Calculated properties

Formula & Space group & Case & Functional & Remark & Result \\
\hline
Pb$_5$SnS$_5$Te & P3m1, no. 156 & -3% isotropic strain within the (11-20) plane & r2SCAN+rVV10 & doubtful: two programs disagree under rVV10 & shortest S–neighbor distance in the first coordination shell 2.842 Å \\
N$_2$S$_3$O$_2$ & C2/c, no. 15 & - & r2SCAN+D3(BJ) & - & shortest S–neighbor distance in the first coordination shell 1.469 Å; distance from S to its farthest first-shell neighbor 1.636 Å \\
C$_2$Cl$_4$S$_2$ & P2$_1$/c, no. 14 & - & r2SCAN+D3(BJ) & - & shortest S–neighbor distance in the first coordination shell 1.820 Å; distance from S to its farthest first-shell neighbor 1.821 Å \\
Rb$_2$CsKAg$_4$S$_4$ & C2/m, no. 12 & - & HSE06 & - & shortest S–neighbor distance in the first coordination shell 2.519 Å; distance from S to its farthest first-shell neighbor 2.563 Å \\
Mo$_2$ReSSe$_5$ & Cm, no. 8 & - & r2SCAN+D3(BJ) & - & shortest S–neighbor distance in the first coordination shell 2.360 Å; distance from S to its farthest first-shell neighbor 2.393 Å \\
FeCr2S4 & C2/m & - & r2SCAN & - & shortest S–neighbor distance in the first coordination shell 2.214 Å; distance from S to its farthest first-shell neighbor 2.443 Å \\
SnHg2TeSSe & P21 & - & PBEsol & - & shortest S–neighbor distance in the first coordination shell 2.481 Å; distance from S to its farthest first-shell neighbor 2.655 Å \\
Cs2Cd2SSe2 & C2/m & - & HSE06 & - & shortest S–neighbor distance in the first coordination shell 2.489 Å; distance from S to its farthest first-shell neighbor 2.489 Å \\
CsKCd$_2$SPo$_2$ & Cm, no. 8 & - & HSE06 & - & shortest S–neighbor distance in the first coordination shell 2.506 Å; distance from S to its farthest first-shell neighbor 2.511 Å \\
W$_2$SnS$_3$Se$_3$ & Cm, no. 8 & - & r2SCAN+D3(BJ) & - & shortest S–neighbor distance in the first coordination shell 2.455 Å; distance from S to its farthest first-shell neighbor 2.663 Å \\
In$_2$AlGaS$_4$ & Cm, no. 8 & - & r2SCAN & - & shortest S–neighbor distance in the first coordination shell 2.225 Å; distance from S to its farthest first-shell neighbor 2.309 Å \\
HfSn$_2$S$_4$Se$_2$ & Cm, no. 8 & - & r2SCAN+D3(BJ) & - & shortest S–neighbor distance in the first coordination shell 2.518 Å; distance from S to its farthest first-shell neighbor 2.679 Å \\
CsHS & P2$_1$/m, no. 11 & - & r2SCAN & - & shortest S–neighbor distance in the first coordination shell 1.344 Å; distance from S to its farthest first-shell neighbor 1.344 Å \\
Mg2BeS3 & Cc & - & r2SCAN & - & shortest S–neighbor distance in the first coordination shell 2.130 Å; distance from S to its farthest first-shell neighbor 2.184 Å \\